We ran PBE+U on As$_{6}$CsNi$_{2}$O$_{18}$ (Cm) and found that its largest local spin magnetic moment μ$_{spin}$ is 1.710 Bohr magnetons. When CrO$_{4}$Pd$_{2}$ (Fd$\bar{3}$m) is calculated with PBE+U, the largest local spin magnetic moment μ$_{spin}$ is 3.460 Bohr magnetons. When VPtAuSi3 (Pmc21) is calculated with PBE, the largest local spin magnetic moment μ$_{spin}$ is 0.000 Bohr magnetons. When RbK2Mn2F7 (I4/mmm) (+1% biaxial strain in the (001) plane) is calculated with PBE (remark: not the ground state), the largest local spin magnetic moment μ$_{spin}$ is 4.140 Bohr magnetons, the E$_{strain}$ is 0.814 meV/atom and the half-trace of the in-plane stress tensor (compression negative) is 0.770 GPa. When Cr4SiSb2 (I4/mcm) is calculated with PBE, the largest local spin magnetic moment μ$_{spin}$ is 1.410 Bohr magnetons. When F$_{12}$Na$_{4}$Ni$_{3}$Zn (Im$\bar{3}$m) is calculated with r2SCAN, the largest local spin magnetic moment μ$_{spin}$ is 1.750 Bohr magnetons. When CsNiO$_{4}$S (Pnma) is calculated with r2SCAN, the largest local spin magnetic moment μ$_{spin}$ is 1.000 Bohr magnetons. We ran PBEsol on Ca$_{2}$MnO$_{8}$Ti$_{2}$ (C2/m) (-1% (001) biaxial strain) and found that its largest local spin magnetic moment μ$_{spin}$ is 2.389 Bohr magnetons, its E$_{strain}$ is 1.510 meV/atom and its half-trace of the in-plane stress tensor (compression negative) is -2.073 GPa. When Hg$_{2}$MnO$_{6}$Te (P$\bar{1}$) is calculated with r2SCAN, the largest local spin magnetic moment μ$_{spin}$ is 4.480 Bohr magnetons. We ran PBE on MnS$_{2}$ (Pnnm) (uniaxial [100] strain of +1.5%, laterally clamped) and found that its largest local spin magnetic moment μ$_{spin}$ is 1.328 Bohr magnetons. Experimentally, unstrained MnS2 (pyrite, Pa-3) has an ordered moment of 5 μB (for Mn). We ran PBEsol on PbVO3 (P4mm) and found that its largest local spin magnetic moment μ$_{spin}$ is 0.889 Bohr magnetons. We ran PBE+U on Na2Ti8CrO19 (C2/m) and found that its largest local spin magnetic moment μ$_{spin}$ is 2.400 Bohr magnetons. We ran r2SCAN on Ba$_{2}$Mn$_{2}$O$_{7}$Sr (I4/mmm) and found that its largest local spin magnetic moment μ$_{spin}$ is 2.870 Bohr magnetons. When inverse Heusler CoSiTi$_{2}$ (-2% (001) biaxial strain) is calculated with LDA, the largest local spin magnetic moment μ$_{spin}$ is 1.157 Bohr magnetons, the E$_{strain}$ is 7.572 meV/atom and the half-trace of the in-plane stress tensor (compression negative) is -4.131 GPa. We ran LDA+U on Li2Mn3F8 (R-3m) and found that its largest local spin magnetic moment μ$_{spin}$ is 4.655 Bohr magnetons. When CaS$_{3}$V (P4mm) (collinear AFM, moments changing sign from one (001) plane to the next) is calculated with PBE, the largest local spin magnetic moment μ$_{spin}$ is 1.000 Bohr magnetons. We ran r2SCAN on Mn$_{3}$O$_{16}$P$_{4}$Ti (Pm) and found that its largest local spin magnetic moment μ$_{spin}$ is 4.480 Bohr magnetons. When CrGaMn$_{4}$O$_{7}$ (P6$_{3}$/mmc) is calculated with r2SCAN, the largest local spin magnetic moment μ$_{spin}$ is 4.440 Bohr magnetons. When a free-standing 2D crystal of BrINi (+1% in-plane biaxial strain) is calculated with HSEsol, the largest local spin magnetic moment μ$_{spin}$ is 1.496 Bohr magnetons. We ran HSE06 on Hf$_{2}$O$_{8}$VW (Cmmm) and found that its largest local spin magnetic moment μ$_{spin}$ is 2.340 Bohr magnetons. When B$_{3}$Cr$_{5}$Nb (Pmma) is calculated with PBE, the largest local spin magnetic moment μ$_{spin}$ is 0.000 Bohr magnetons. When kieserite-type H$_{2}$NiO$_{5}$Se is calculated with PBE, the largest local spin magnetic moment μ$_{spin}$ is 1.631 Bohr magnetons. When V2SSe3 (P3m1) (on the lattice of W2SSe3) is calculated with HSE03, the largest local spin magnetic moment μ$_{spin}$ is 1.138 Bohr magnetons. We ran r2SCAN on CFeO$_{4}$Pb (Cmce) and found that its largest local spin magnetic moment μ$_{spin}$ is 3.650 Bohr magnetons.